Task: estimate the PET-OMat-S (machine-learned potential) result for CdInGaSe4 [#82] ((110) plane strained biaxially by -4.5%).
Answer: strain energy 24.92 meV per atom and mean biaxial stress (tension positive) -3.250 GPa

Task: estimate the LDA result for AuSbAsCl [#156] (under 2 GPa pressure).
Answer: calculated band gap 0.0 eV

Q: What does PBEsol give for BaCaTi2O6 [#123] (+1.5% uniaxial strain parallel to [100])?
A: The lattice parameter c is 7.792 Å, the D_calc is 5.071 g cm⁻³, the average nearest-neighbor distance is 2.101 Å, the distance from calcium to the closest atom in its first coordination shell is 2.675 Å, the maximum first-shell bond length around calcium is 2.785 Å and the mean transverse strain ε_trans is -0.375 %.

Q: What does PBEsol give for W2CSi [R-3m]?
A: The D_calc is 13.42 g cm⁻³, the average nearest-neighbor distance is 2.261 Å, the lattice parameter a is 2.943 Å, the lattice parameter c is 20.18 Å and the avg. NN distance at the W site (3 neighbors) is 2.112 Å.